Simulation summary

gaseous AgBr, name: silver monobromide / PBE0-D3(BJ)//ωB97X-D3(BJ) (remark: not checked against measurements) / vertical electron affinity (VEA) 1.47 eV / adiabatic EA 1.57 eV / VDE (anion) 1.67 eV
gaseous PbI4, name: lead tetraiodide / r2SCAN-D4//ωB97X-D3(BJ) (remark: not checked against measurements; probably a little low, as the bonds to iodine come out too short) / vertical electron affinity (VEA) 2.84 eV / VDE (anion) 3.69 eV
gaseous SeI, name: selenium monoiodide / ωB97M-V//ωB97X-D3(BJ) (remark: not checked against measurements; probably a little low, as the bonds to iodine come out too short) / vertical electron affinity (VEA) 2.34 eV / VDE (anion) 2.47 eV
gaseous MoMe, name: methylmolybdenum / B2GP-PLYP-D3(BJ)//ωB97X-D3(BJ) (remark: not checked against measurements; spin-contaminated) / vertical electron affinity (VEA) 0.43 eV / adiabatic EA 0.45 eV / VDE (anion) 0.44 eV
gaseous VO(OH)2, name: dihydroxooxovanadium / B2GP-PLYP-D3(BJ)//ωB97X-D3(BJ) (remark: not checked against measurements; spin-contaminated) / vertical electron affinity (VEA) 0.40 eV
gaseous ZrHCl, name: chlorohydridozirconium / B2GP-PLYP-D3(BJ)//ωB97X-D3(BJ) (remark: not checked against measurements; spin-contaminated) / vertical electron affinity (VEA) 0.83 eV
gaseous CuCl(py), name: chloro(pyridine)copper / r2SCAN-D4//ωB97X-D3(BJ) (remark: not checked against measurements) / vertical electron affinity (VEA) 0.58 eV / adiabatic EA 0.88 eV / VDE (anion) 0.93 eV
gaseous C5F10O, name: perfluoro(3-methyl-2-butanone) / ωB97M-V//ωB97X-D3(BJ) (remark: not checked against measurements) / vertical electron affinity (VEA) 0.76 eV / VDE (anion) 2.34 eV
gaseous TaF2Cl2, name: dichlorodifluorotantalum / B2GP-PLYP-D3(BJ)//ωB97X-D3(BJ) (remark: not checked against measurements; spin-contaminated) / vertical electron affinity (VEA) 0.90 eV
gaseous GeClI3, name: chlorotriiodogermane / ωB97M-V//ωB97X-D3(BJ) (remark: not checked against measurements; probably a little low, as the bonds to iodine come out too short) / vertical electron affinity (VEA) 1.58 eV / VDE (anion) 3.13 eV
gaseous SiOClBr, name: bromochlorooxosilicon / B2GP-PLYP-D3(BJ)//ωB97X-D3(BJ) (remark: not checked against measurements) / vertical electron affinity (VEA) 0.46 eV / adiabatic EA 1.88 eV / VDE (anion) 3.08 eV
gaseous Ni(OH)(Me-amd), name: (N,N'-dimethylacetamidinato)(hydroxo)nickel / r2SCAN-D4//ωB97X-D3(BJ) (remark: not checked against measurements; the double hybrid and the other functionals disagree) / vertical electron affinity (VEA) 0.51 eV / adiabatic EA 0.78 eV / VDE (anion) 1.17 eV
gaseous SiBr3I, name: tribromoiodosilane / ωB97M-V//ωB97X-D3(BJ) (remark: not checked against measurements) / vertical electron affinity (VEA) 0.27 eV / adiabatic EA 1.45 eV / VDE (anion) 2.84 eV
gaseous W(CO)5(NH3), name: amminepentacarbonyltungsten / ωB97M-V//ωB97X-D3(BJ) (remark: not checked against measurements) / vertical electron affinity (VEA) 0.52 eV / adiabatic EA 0.69 eV / VDE (anion) 0.79 eV
gaseous Cu(OMe)2, name: dimethoxocopper / B2GP-PLYP-D3(BJ)//ωB97X-D3(BJ) (remark: not checked against measurements; the double hybrid and the other functionals disagree) / vertical electron affinity (VEA) 3.06 eV / adiabatic EA 3.33 eV
gaseous NiS, name: nickel monosulfide / r2SCAN-D4//ωB97X-D3(BJ) (remark: not checked against measurements; the double hybrid and the other functionals disagree; an electronic state is unsure; not a one-electron transition, so may not be a spectrum's first strong band) / vertical electron affinity (VEA) 1.62 eV
gaseous SnMeI, name: iodo(methyl)tin / CCSD(T)//ωB97X-D3(BJ) (remark: not checked against measurements; probably a little low, as the bonds to iodine come out too short) / vertical electron affinity (VEA) 1.19 eV / VDE (anion) 1.41 eV
gaseous VI2, name: vanadium diiodide / PBE0-D3(BJ)//ωB97X-D3(BJ) (remark: not checked against measurements; probably a little low, as the bonds to iodine come out too short) / vertical electron affinity (VEA) 1.95 eV / VDE (anion) 2.20 eV
gaseous SeI4, name: selenium tetraiodide / B2GP-PLYP-D3(BJ)//ωB97X-D3(BJ) (remark: not checked against measurements; probably a little low, as the bonds to iodine come out too short) / vertical electron affinity (VEA) 2.74 eV / vertical detachment energy of the rearranged anion 3.83 eV
gaseous CFCl2I, name: dichlorofluoroiodomethane / ωB97M-V//ωB97X-D3(BJ) (remark: not checked against measurements) / vertical electron affinity (VEA) 0.39 eV / adiabatic EA 1.57 eV / VDE (anion) 2.81 eV
gaseous MnI3, name: manganese triiodide / CCSD(T)//ωB97X-D3(BJ) (remark: not checked against measurements; probably a little low, as the bonds to iodine come out too short) / vertical electron affinity (VEA) 3.38 eV
gaseous CuCl(OH2), name: aquachlorocopper / ωB97M-V//ωB97X-D3(BJ) (remark: not checked against measurements) / vertical electron affinity (VEA) 0.36 eV / electron affinity (adiabatic, anion in loosely held pieces) 0.55 eV / anion vertical detachment energy (anion consists of loosely bound fragments) 1.82 eV
gaseous CrO2, name: chromium dioxide / r2SCAN-D4//ωB97X-D3(BJ) (remark: not checked against measurements) / vertical electron affinity (VEA) 2.36 eV / adiabatic EA 2.51 eV / VDE (anion) 2.60 eV
gaseous C6F12O, name: perfluoro(2-methyl-3-pentanone) / r2SCAN-D4//ωB97X-D3(BJ) (remark: not checked against measurements) / vertical electron affinity (VEA) 1.06 eV / VDE (anion) 2.44 eV